## PdLaAs in I41md
BEEF-vdW results
lowest zone-centre optic mode frequency (negative when imaginary): 41.56 cm-1

## AlZnMg2 in P63/mmc
r2SCAN meta-GGA results
formation energy from the elements: 0.04 eV per atom

## Cd2HgMgTe4 in Cm
DFT (PBEsol) results
conduction-band effective mass: 0.05 m_0

## HoSeH in P-6m2
r2SCAN meta-GGA results
remark: not the ground state
average volume per atom: 16.4 Å^3/atom

## TbMg4La3 in P4/mmm
DFT (PBEsol) results
formation energy from the elements: -0.08 eV per atom

## Mo3Rh4Ir in Cmm2
PET-OMat-S (machine-learned potential) results
lowest zone-centre optic mode frequency (negative when imaginary): 89.87 cm-1

## Zn2Hg4SeTe5 in Cm
WC results
remark: doubtful: it includes the strain energy of another functional's geometry
formation energy from the elements: -0.19 eV per atom

## Ni3CuAg6Ru6 in Fmm2, [001]–[100] shear strain: +6.75%
r2SCAN meta-GGA results
near-Fermi-level density of states (DOS, window half-width ≈ 0.4 eV): 0.977 states/eV per atom
strain energy: 10.49 meV/atom
stress in shear: 3.405 GPa

## Ag2Cu2Rh3 in I4mm
r2SCAN+D3(BJ)-ATM results
computed E_gap: 0.00 eV

## Ga6AlP6As in R3m, at 4 GPa
r2SCAN meta-GGA results
average volume per atom: 19.8 Å^3/atom

## Rb2TeSeS4 in P1, +1.2% uniaxial strain along [001]
HSE06 hybrid DFT results
average volume per atom: 32.7 Å^3/atom

## SbGaO3 in Cm
r2SCAN+rVV10 results
remark: doubtful
conduction-band effective mass: 0.48 m_0

## CoTi in Pm-3m, -3.6% axial strain along [111] at fixed cross-section
WC results
near-Fermi-level density of states (DOS, window half-width ≈ 0.2 eV): 1.169 states/eV per atom
Fermi velocity averaged over the Fermi surface: 3.280 10⁵ m/s
spin polarization near the Fermi level: 5.36 %
uniaxial stress (tension positive): -11.30 GPa

## Al2GaSc3N6 in Cm, -0.8% [001] uniaxial strain
AM05 results
computed lowest direct band-gap energy E_dir: 2.736 eV

## VNiCo4S8 in R3m
OFR2 results
magnetization M: 0.19 μ_B/atom

## SbCr2AlO6 in R3
TASK results
remark: doubtful
conduction-band effective mass: 1.72 m_0

## Ti3Ni4 in I4/mmm
r2SCAN meta-GGA results
near-Fermi-level density of states (DOS, window half-width ≈ 0.2 eV): 1.005 states/eV per atom

## FeTa4P in P4/mcc, +1.2% (001) biaxial strain
r2SCAN meta-GGA results
optical reflectivity at a wavelength of 589 nm: 54.48 %
n at 589 nm: 4.450
589 nm extinction coefficient: 3.066
n at 193 nm: 2.004
193 nm extinction coefficient: 2.534

## Ca7Sb3O2 in I4/mmm
DFT-LDA results
formation energy from the elements: -1.86 eV per atom

## RhCaO6Br in P312, lattice parameters set to SrRhO6Br values
revM11 results
computed E_gap: 7.18 eV

## Ga2SiO5 in Pnma
MACE-MPA-0 (machine-learned potential) results
formation energy from the elements: -2.35 eV per atom

## ZnPt5 in P4/mmm
PET-OMat-S (machine-learned potential) results
compression modulus: 218 GPa

## CuNi2AuIn2 in Cmmm, +3% uniaxial strain along [001], other dimensions held
DFT (PBEsol) results
near-Fermi-level density of states (DOS, window half-width ≈ 0.2 eV): 0.611 states/eV per atom
strain energy: 8.260 meV/atom
uniaxial stress (tension positive): 5.350 GPa

## Cu3Pt4Co in I4/mmm
DFT (PBEsol) results
formation energy from the elements: -0.09 eV per atom